| crystal | space group | system | functional | remark | result |
|---|---|---|---|---|---|
| Sr-Zn-Bi compound Sr$_{8}$ZnBi$_{5}$ | I$\bar{4}$, no. 82 | neutral Zn antisite on the Bi site (site 1 of 2), 28-atom cell | DFT (r2SCAN) | - | near-Fermi-level density of states (DOS, window half-width ≈ 0.4 eV) 0.583 states/eV per atom |
| MgGeSb2 | P3m1 | (11-20) surface, 4.4 Å film | DFT (r2SCAN) | - | theoretical direct gap E$_{g}$,dir 1.127 eV |
| Ba2OsHO6 | Cm | neutral O vacancy (site 4 of 5), 30-atom cell | DFT (r2SCAN) | not the ground state | theoretical maximum gap around the Fermi energy 0.802 eV; theoretical HOMO-LUMO energy gap ΔE$_{HL}$ 0.168 eV |
| Ni-Al compound Ni$_{2}$Al$_{9}$ | P2$_{1}$/c, no. 14 | neutral Ni monovacancy, 44-atom cell, Al-rich | SG4 | doubtful: it includes the strain energy of another functional's geometry | formation enthalpy 0.63 eV |
| Ge6SiC | Cm | (010) surface, 3.8 Å film | DFT (r2SCAN) | - | ionisation energy 5.12 eV |
| RbIF | - | (101)-oriented film, about 8 Å thick (on the ordered crystal's own axes), with Na for the outermost Rb | HISS | - | ionisation energy 6.07 eV |
| LaRuPbSi | P21/m | - | HSEsol | - | near-Fermi-level density of states (DOS, window half-width ≈ 0.4 eV) 0.295 states/eV per atom |
| epsilon-TiO | - | Ga-for-Ti substitution (6-fold site), 1 in 18 | BEEF-vdW | - | near-Fermi-level density of states (DOS, window half-width ≈ 0.4 eV) 0.209 states/eV per atom |
| Sc$_{2}$CSe(11$\bar{2}$0) surface | R3m, no. 160 | 5.6 Å film | hybrid DFT (HSE06) | - | electron affinity (EA) 2.53 eV |
| orthorhombic perovskite LaGaO$_{3}$ | - | Ti-for-La substitution, 1 in 8 | WC | doubtful: it includes the strain energy of another functional's geometry | substitution energy E$_{sub}$ 4.06 eV |
| Mg-Pt-Al compound MgPt$_{5}$Al$_{2}$ | I4/mmm, no. 139 | - | HSE12 | - | near-Fermi-level density of states (DOS, window half-width ≈ 0.2 eV) 0.213 states/eV per atom |
| ordered CdS$_{0.2}$Te$_{0.2}$Se$_{0.6}$ | Cm, no. 8 | - | DFT (r2SCAN) | - | average distance from Se to its 6 nearest neighbors 2.867 Å; average distance from Te to its 6 nearest neighbors 2.960 Å |